At the DFT (PBE) level, an atomically thin sheet of Ga2BiSbTe6 (remark: doubtful: the cell and its end members may not have kept one structure) shows a ΔE_mix vs. isostructural 2D Bi3SbTe6 and 2D Ga3SbTe6 of 23.54 meV per atom.